First-principles data

compound	symmetry	case	functional	Rh magnetic moment in the lowest-energy configuration [Bohr magnetons]	relaxation volume Ω_rel of the lowest-energy state [Å3]	shortest Rh-V distance in the lowest-energy state [angstrom]	shortest Rh-Al distance in the lowest-energy state [angstrom]
vanadium aluminum carbide	P6_3/mmc, No. 194	Rh diffusion via vacancies, substitutional on the Al site, paired with V_Al	r2SCAN	0	-0.1	2.73	2.78